{"compound": "Li2MgIn", "space_group": "Fm-3m, cubic", "method": "BEEF-vdW", "density of states within about 0.2 eV of the Fermi level [states/eV per atom]": 0.312, "mean Fermi velocity [10⁵ m/s]": 10.03, "Drude plasma energy (mean over directions) [eV]": 6.609, "resistivity times mean free path, ρλ (mean over directions) [10⁻¹⁶ Ω m²]": 11.39}
{"compound": "Sn2Ge5C", "space_group": "Cmm2", "method": "rSCAN", "density of states within about 0.2 eV of the Fermi level [states/eV per atom]": 0.099}
{"compound": "VTa3CN3", "space_group": "P3m1", "method": "LDA", "density of states within about 0.2 eV of the Fermi level [states/eV per atom]": 0.414}
{"compound": "SrAuPdSi2", "space_group": "I-4m2, tetragonal", "method": "PBEsol", "density of states within about 0.2 eV of the Fermi level [states/eV per atom]": 0.452, "shear modulus (Hill average) [GPa]": 48.13, "Young's modulus (Hill average) [GPa]": 125.1, "elastic constant C11 [GPa]": 170.9, "elastic constant C12 [GPa]": 51.87, "elastic constant C13 [GPa]": 80.15}
{"compound": "Ca3Pd2", "space_group": "Immm", "method": "AM05", "density of states within about 0.2 eV of the Fermi level [states/eV per atom]": 0.463}
{"compound": "V2CPb", "space_group": "P63/mmc, hexagonal", "system": "at the lattice parameters of V2CSn", "method": "mBEEF", "density of states within about 0.2 eV of the Fermi level [states/eV per atom]": 0.641}
{"compound": "TiNb2RuN2", "space_group": "Imm2, orthorhombic", "system": "at the lattice parameters of TiMo2RuN2", "method": "PBEsol", "density of states within about 0.2 eV of the Fermi level [states/eV per atom]": 0.445, "Drude plasma energy (mean over directions) [eV]": 2.755, "resistivity times mean free path, ρλ (mean over directions) [10⁻¹⁶ Ω m²]": 18.82}
{"compound": "Ta4Mo", "space_group": "R-3m, rhombohedral", "system": "uniaxially strained by +2.25% along [11-20]", "method": "rev-vdW-DF2", "density of states within about 0.2 eV of the Fermi level [states/eV per atom]": 1.094}
{"compound": "SrMg4Sc", "space_group": "F-43m, cubic", "system": "uniaxially strained by +2.4% along [110]", "method": "r2SCAN+D3(BJ)", "density of states within about 0.2 eV of the Fermi level [states/eV per atom]": 0.738, "energy relative to the unstrained cell [meV/atom]": 2.845, "uniaxial stress, positive in tension [GPa]": 1.387}
{"compound": "In2AlP2Sb", "space_group": "P-3m1, trigonal", "method": "r²SCAN", "density of states within about 0.2 eV of the Fermi level [states/eV per atom]": 0.344}
{"compound": "TiV2CN2", "space_group": "P-3m1, trigonal", "system": "at the lattice parameters of TiNb2CN2", "method": "PBEsol", "density of states within about 0.2 eV of the Fermi level [states/eV per atom]": 0.765, "Drude plasma energy (mean over directions) [eV]": 4.986, "Drude plasma energy (in the basal plane) [eV]": 5.153, "Drude plasma energy (along c) [eV]": 4.636, "resistivity times mean free path, ρλ (mean over directions) [10⁻¹⁶ Ω m²]": 7.281, "resistivity times mean free path, ρλ (in the basal plane) [10⁻¹⁶ Ω m²]": 6.964}
{"compound": "PbSi3CGe3", "space_group": "Pmm2, orthorhombic", "system": "+3.6% biaxial strain parallel to (100)", "method": "r²SCAN", "density of states within about 0.2 eV of the Fermi level [states/eV per atom]": 0.026, "energy relative to the unstrained cell [meV/atom]": 29.86, "mean in-plane stress, positive in tension [GPa]": 6.104}